{"compound": "ordered Ge0.125Si0.875", "space_group": "Pmm2, no. 25", "method": "HSE", "volume [Å³ per atom]": 20.3}
{"compound": "intermetallic NbCrMo", "space_group": "Imma, no. 74", "method": "GGA-PBEsol", "formation energy [eV per atom]": 0.06}
{"compound": "hafnium monosilicide", "space_group": "Cmcm, no. 63", "method": "r²SCAN", "bulk modulus [GPa]": 163}
{"compound": "Mg3BiClI2", "space_group": "Pm", "method": "LDA+SOC", "hole mass (harmonic mean over directions) [m_e]": 0.235}
{"compound": "barium gallium oxide (Ba2Ga2O5)", "space_group": "C2/m, no. 12", "method": "GGA-PBEsol", "lowest optical phonon at the zone centre (negative if imaginary) [cm⁻¹]": 73.19, "mean electronic relative permittivity": 4.240, "mean lattice thermal conductivity at 300 K [W/(m K)]": 2.689, "mean lattice thermal conductivity at 300 K with a single isotope of each element [W/(m K)]": 2.692, "long-wavelength refractive index (mean over directions)": 2.059}
{"compound": "HgZn4S4Se", "space_group": "Imm2", "method": "GGA-PBEsol", "remark": "without LO-TO splitting", "highest zone-center phonon [cm⁻¹]": 315}
{"compound": "calcium metatantalate", "space_group": "P4/mmm, no. 123", "method": "GGA-PBEsol", "formation energy [eV per atom]": -3.03}
{"compound": "BaCa3Te4", "space_group": "Pm-3m", "method": "GGA-PBEsol", "elastic constant C44 [GPa]": 15.07, "Poisson's ratio (Hill average)": 0.254, "longitudinal speed of sound in a polycrystal [km/s]": 3.812, "transverse speed of sound in a polycrystal [km/s]": 2.191, "elastic Debye temperature [K]": 222.8}